Compound  Symmetry  Case  Functional  Remark  Formation energy [eV per atom]  experiment
Pd₂Pt₂Ca₂P₃  No. 119  -  BLYP  doubtful: it includes the strain energy of another functional's geometry  -0.91  -
SnPb₅S₃Se₃  No. 156  -  r2SCAN+rVV10+SOC  doubtful: it includes the strain energy of another functional's geometry  -0.56  -
WMoBa₃O₉  No. 161  -  PBEsol  -  -2.69  -
WNbO₅  No. 15  -  HSE06  doubtful: it includes the strain energy of another functional's geometry  -2.26  -
SrSO3  P21/m  -  MACE-MPA-0+D3(BJ) (machine-learned potential)  -  -2.45  SrSO3 (phase not stated): formation enthalpy = -1177 kJ/mol (298 K)
Bi₄Sb₂Se₉  No. 12  -  BLYP+D3  doubtful: it includes the strain energy of another functional's geometry  -0.33  -
Ni₅GeS₂  No. 139  isolated sheet, 1 ML  SevenNet-l3i5 (machine-learned potential)  doubtful: it includes the strain energy of another functional's geometry  -0.34  -
YMg₆Ca₂  No. 191  -  LDA  doubtful: it includes the strain energy of another functional's geometry  -0.08  -
AuFeLa₃  No. 12  -  WC  doubtful: it includes the strain energy of another functional's geometry  -0.19  -
V2Ru  P-3m1  -  r2SCAN  -  -0.28  -
TaScCaBaO₆  No. 216  -  HSE06  -  -3.29  -
Zr2Ta3C5  I4/mmm  -  r2SCAN  -  -0.86  -
Sr5CaSn10  Amm2  -  LAK  doubtful: it includes the strain energy of another functional's geometry  -0.45  -
Ag4In  R-3m  -  r2SCAN+D3(BJ)  doubtful: it includes the strain energy of another functional's geometry  0.05  -
InZn₂Rh₈Sc₄Ge  No. 12  -  PET-OMat-S (machine-learned potential)  -  -0.82  -
Ga₃PdAgRhY₃  No. 174  -  MACE-MPA-0 (machine-learned potential)  -  -0.75  -
LaSrSi₃  No. 63  -  PET-MAD-S 1.6 (machine-learned potential)  -  -0.64  -
In₈Au₃Ag  No. 89  -  HSE06  -  -0.16  -
NiPt₂Mg  No. 139  -  r2SCAN  -  -0.50  -
Zr₂HfSe₃Te₃  No. 8  -  rev-vdW-DF2  -  -1.11  -
Fe13CoIr2  P4/mmm  -  LDA  doubtful: it includes the strain energy of another functional's geometry  0.10  -
In₅Te₂Se₂S  No. 160  -  r2SCAN  -  -0.47  -
Pt₂SnO₆  No. 12  isolated sheet, 1 ML  rVV10  -  -0.86  -
Hg₂Ag₂Pd₃  No. 15  -  BEEF-vdW  -  -0.06  -
NiPdCaP₂  No. 119  -  HSE06  doubtful: it includes the strain energy of another functional's geometry  -0.89  -
Tl₃ClBr₂  No. 71  -  PBEsol  -  -0.91  -
Zn₃YMg₃  No. 176  -  r2SCAN+D3(BJ)-ATM  -  -0.18  -
Ti4RuPd  P4/mmm  -  r2SCAN  -  -0.52  -
CsBrF₂  No. 194  -  WC  doubtful: it includes the strain energy of another functional's geometry  -1.83  -
Sn₃InAu₁₀Co₂  No. 8  -  HSE06  doubtful: it includes the strain energy of another functional's geometry  -0.05  -
CuRbTe₃  No. 15  -  PBEsol  -  -0.34  -
Zr3Ni4BiAsSb2  I222  -  r2SCAN  -  -0.67  -